Computed values

r²SCAN+rVV10 predicts that the reaction Sr-O + NH3 → Sr-NH2 + H-O of one molecule with one Sr-O bond in a-SrTiO3 (at one 2.79 Å bond picked as typical, with the attacked Sr bonded to 8 O, and the leaving O to 3 Ti and 2 Sr at angles of 75°, 83°, 88° and 161° to the bond, with the molecule beside it, before it reacts) (remark: a learned potential made the glass; other bonds change too) has a QTAIM charge of the attacked Sr center of 1.61 e, a Bader charge q(O) of the leaving atom of -1.31 e, a Bader charge of the nitrogen from the molecule of -1.44 e and a Bader charge q(H) of the transferred atom of 0.41 e.